With r²SCAN+rVV10 and r²SCAN, we obtain for GePO3F (P21/c) a Frohlich constant for electrons of 2.76, a polaron binding energy for electrons of 172 meV, a conduction-band polaron mass of 1.4 mₑ, a valence-band Fröhlich constant of 4.81, a hole polaron binding energy of 310 meV and a mean energy of the longitudinal polar phonons of 60 meV.

With r²SCAN with spin–orbit coupling, we obtain for Sr3Mo2N6 (Imm2) (remark: The undoped crystal's own electrons and holes change the coefficient by 10 μV/K or more up to 10¹⁸ per cm³ at 900 K, and the second set's often at heavier doping and lower temperature too. Those values hang on the gap, and on giving electrons and holes the same relaxation time. r2SCAN usually makes a gap too narrow. HSE06 gives these bands a gap of 2.00 eV) an intrinsic conductivity normalised by the relaxation time τ at 900 K of 0.0022 ×10¹⁸ per Ω m s.

With HSE06, we obtain for CdSO₄ (Cmcm) an electronic part of the relative permittivity (ε_el) of 2.70, an index of refraction of 1.64, a linear birefringence of 0.012, a normal-incidence reflectance below the band gap of 0.059 and an electronic polarizability of 6.82 Å³ per formula unit.

Calculations on Cu2GeS3 (Cmc21) with r2SCAN yield a Frohlich constant for electrons of 0.124, a polaron binding energy for electrons of 4.8 meV, a conduction-band polaron mass of 0.16 mₑ and a mean energy of the longitudinal polar phonons of 39 meV.

Calculations on TbCu₄In (F4̄3m) with HSE06 yield a 300 K intrinsic carrier concentration of 3.7e+19 cm^-3, a 600 K intrinsic carrier concentration of 6.3e+19 cm^-3 and a 900 K intrinsic carrier concentration of 1e+20 cm^-3.

Calculations on YAlO₃ (Cmcm) with r2SCAN yield a mean energy of the longitudinal polar phonons of 62 meV.

With r2SCAN, we obtain for Te₂O₅ (P2₁) (remark: signs depend on the cell's orientation) a SHG coefficient d23 of -12.3 pm/V, a SHG coefficient d22 of -11.4 pm/V, a SHG coefficient d14 of 11.1 pm/V and a SHG coefficient d16 of -6.73 pm/V.

With r²SCAN+U, we obtain for YVO₃ (Pnma) a linear strain along a (%) per 1% increase in volume of 0.27, a percentage b-axis strain at 1% volumetric strain of 0.36 and a linear strain along c (%) per 1% increase in volume of 0.37.

Calculations on GaSi₃C₃N (Pm) with r2SCAN yield a maximum thickness-shear electromechanical coupling coefficient k² of 0.5 %, a maximum effective transverse piezoelectric coefficient e_31,f of 0.27 C/m2 and a (e_31,f²/ε)_max of 0.8 GPa.

With r²SCAN+rVV10, we obtain for TaCl₄ (C2/m) an E_coh (SOC) of 4.23 eV/atom.

With r2SCAN, we obtain for BiGeSbO₆ (P312) an average frequency weighted by the Bi partial VDOS of 91 cm⁻¹, an average frequency weighted by the Ge partial VDOS of 276 cm⁻¹, an average frequency weighted by the Sb partial VDOS of 242 cm⁻¹ and an average frequency weighted by the O partial VDOS of 457 cm⁻¹.

Calculations on KYSiS₄ (P2₁) (T = 300 K) with r2SCAN yield a median heat-carrier speed in the most thermally conductive direction of 2.0 km s⁻¹ and a median phonon lifetime (heat-carrying modes, κ_max direction) of 5.0 ps.